{"formula": "diamond cubic elemental silicon", "sg": "Fd-3m, no. 227", "case": "indium substitutional neighboring a selenium substitutional, lowest-energy configuration for each charge state", "xc": "DD-r2SCAN", "lowest eigenvalue of the elastic dipole tensor in charge state 0 (positive for lattice expansion) [eV]": 5.7, "intermediate eigenvalue of the elastic dipole tensor in charge state 0 (positive for lattice expansion) [eV]": 11.4, "largest principal value of the elastic dipole tensor in charge state 0 (positive for lattice expansion) [eV]": 11.4}
{"formula": "bare CoSi2(111), ending in a Si-Co-Si trilayer", "case": "Cl atom (in Cl5W; bonded to W; Cl-W 2.27 Å; one of 2 alike) of reacted WCl6 (split into Cl5W (on Co and Si) and Cl (on Si)), coverage 0.91 per nm²", "xc": "RPBE ΔSCF on r2SCAN+rVV10 geometries", "remark": "its lab check passed, but had no case like this; other products may be lower", "binding energy of the Cl 2p3/2 photoemission line (zero at the Fermi level, calibrated using one measured line) [eV]": 198.07}
{"formula": "wurtzite aluminium nitride", "sg": "P63mc, no. 186", "case": "carbon replacing nitrogen neighboring germanium replacing aluminum, charge -1, spin 1/2, about Cs symmetry, nucleus: Al with 4 N at 1.85 to 1.91 Å, 3.16 Å from the atom with the most spin, mean of 2 alike", "xc": "PBEsol on HSE06 geometries", "remark": "this charge is never the stable one", "quadrupole coupling constant CQ(²⁷Al) [MHz]": -2.64, "net spin within the atom's Voronoi cell [electrons]": 0.009}
{"formula": "monoclinic hafnium(IV) oxide", "case": "sulfur replacing oxygen neighboring tungsten replacing hafnium, charge 0, spin 1, on the O site with 3 Hf at a mean 2.08 Å, about C1 symmetry, nucleus: W with 6 O at 2.07 to 2.18 Å and 1 S at 2.28 Å, part of the defect and with the most spin", "xc": "PBEsol on HSE06 geometries", "remark": "transition-metal guests' couplings missed their lab check; the orbital term is left out, and may be large; the isotropic part lacks core polarization", "axial hyperfine parameter b for ¹⁸³W (with A∥ = a + 2b) [MHz]": 9.69}
{"formula": "cristobalite-like germanium(IV) selenide", "sg": "I-42d, no. 122", "case": "palladium replacing germanium, using elemental reference phases for the atomic chemical potentials", "xc": "rev-vdW-DF2 with HSE06 band edges", "remark": "not checked against measurements", "defect formation enthalpy with the Fermi energy at midgap [eV]": 1.54, "stable charge state q at midgap EF [e]": -1}
{"formula": "wurtzite gallium mononitride", "sg": "P63mc, no. 186", "case": "iron replacing gallium neighboring the beryllium interstitial, charge +2, Cs symmetry, local vibrational mode: the 4th highest of 5, in a phonon gap", "xc": "r2SCAN meta-GGA", "fractional contribution to the kinetic energy of the mode from one nitrogen atom located 1.66 Å from the defect beryllium": 0.38, "proportion of the vibrational mode's kinetic energy carried by an N neighbour 1.68 Å away from the Be of the defect (greater share of 2 such neighbours)": 0.21, "fractional contribution of the defect's beryllium atom to the kinetic energy of the mode": 0.15, "fraction of the mode's kinetic energy on an N atom 1.68 Å from the defect's Be (smaller fraction of 2 such atoms)": 0.07, "squared amplitude of the normalized mass-weighted eigenvector on a Ga atom 2.26 Å from the defect Be": 0.06, "squared amplitude of the normalized mass-weighted eigenvector on a Ga atom 2.27 Å from the defect Be": 0.03}
{"formula": "gaseous Sb(SMe)3", "case": "name: tris(methanethiolato)antimony", "xc": "G0W0@ωB97X-D3(BJ)//ωB97X-D3(BJ)", "remark": "not checked against measurements", "ionization energy of occupied level 8, counted from the highest, degenerate levels grouped [eV]": 14.6, "ionization energy of occupied level 9, counted from the highest, degenerate levels grouped [eV]": 15.1, "ionization energy of occupied level 10, counted from the highest, degenerate levels grouped [eV]": 16.7, "ionization energy of occupied level 11, counted from the highest, degenerate levels grouped [eV]": 20.0, "ionization energy of occupied level 12, counted from the highest, degenerate levels grouped [eV]": 21.1, "ionization energy of occupied level 13, counted from the highest, degenerate levels grouped [eV]": 23.8}
{"formula": "zinc blende GaN co-doped with 12.5% Sr and 12.5% Sn on the cation sites", "case": "zero pressure, one Ga36Sr6Sn6N48 SQS", "xc": "HSE06 on r2SCAN+rVV10 geometries", "remark": "not checked against measurements", "ΔE relative to wurtzite [meV per formula unit]": 23.6}